DFT results

| Formula | Case | Theory | Remark | Quadrupole coupling C_Q of ¹¹⁵In [MHz] | Field-gradient asymmetry η |
|---|---|---|---|---|---|
| low-density amorphous structure of InGaZnO4 at 4.75 grams per cubic centimetre | In atom (bonded to 6 O; 3.87 Å from the defect) at interstitial H (charge -1; as H on metal; nearest metals Ga at 1.7 Å, Zn at 1.7 Å, Zn at 3.4 Å, In at 3.6 Å and Zn at 3.6 Å) | DFT-r2SCAN | such values missed their lab check, which had only other elements; a learned potential made the glass; usually not the lowest form at this charge | -196 | 0.43 |